With r²SCAN+D3(BJ)-ATM, we obtain for N substituting for O (site 1 of 7) in Y3TaO7 in P-1 (1 in 28) (remark: doubtful: it includes the strain energy of another functional's geometry) an energy of substitution of 5.24 eV.
Calculations on Se substituting for Bi in Sr3Bi2 in R-3c (1 in 12) with r²SCAN yield an a-axis length of 8.419 angstrom, a c lattice constant of 22.32 angstrom, a mean dopant-site bond length (CN = 6) of 3.200 angstrom and a lattice volume change on a per-atom basis of -1.548 %.
Calculations on the (100) surface of Fe2Pd3Ni in C2/m (11.8 Å film) with BEEF-vdW yield a vacuum work function of 4.51 eV.
Calculations on the (11-20) surface of Nb4AlC2As in P-6m2 (8.0 Å film) with HSE12s (remark: doubtful: it includes the strain energy of another functional's geometry) yield a surface formation energy of 2.63 J/m^2.
With r²SCAN, we obtain for ordered Hf0.5Zr0.5Si2 in #2 a ΔHf of -0.61 eV atom⁻¹.
With HSE12, we obtain for the (100) CaB2C2 surface in #140 (8.0 Å film) an ionization energy of 5.57 eV.
With r²SCAN, we obtain for Ni substituting for Fe in FeCoAs in P-62m (1 in 9) a near-Fermi-level density of states (DOS, window half-width ≈ 0.4 eV) of 0.658 states/eV per atom, a spin polarization around the Fermi energy of -33.47 %, a cell spin magnetic moment of 21.4 μB and a largest single-site spin moment (m_max) of 2.854 μB.
With optB88-vdW, we obtain for a neutral mercury-on-tellurium antisite in HgTeSe2 in #12 (36-atom cell, from the pure elements) an E_f of -0.09 eV.
With r²SCAN, we obtain for Y5SnSi2 in #140 a near-Fermi-level density of states (DOS, window half-width ≈ 0.4 eV) of 0.906 states/eV per atom.
With HSE, we obtain for a cadmium-on-silver substitution (site 1 of 3) in SrMg2Ag9 in #12 (1 in 27) a near-Fermi-level density of states (DOS, window half-width ≈ 0.4 eV) of 0.290 states/eV per atom.
With r²SCAN, we obtain for ordered AlP0.8Sb0.2 in #44 a hole effective mass mh* harmonically averaged over directions of 0.346 mₑ, a modulus of rigidity (Hill average) of 47.37 GPa, an aggregate Young's modulus Y (VRH) of 119.1 GPa, a Hill-averaged Poisson ratio of 0.257, an empirically estimated Vickers hardness of 7.152 GPa and a vL (polycrystal) of 7.108 km s⁻¹.
With r²SCAN, we obtain for a hafnium-on-zirconium substitution in Zr2N2Te in #164 (1 in 12) an a-axis length of 3.694 angstrom, a c lattice constant of 7.087 angstrom, a mean dopant-site bond length (CN = 4) of 2.144 angstrom and a lattice volume change on a per-atom basis of -0.210 %.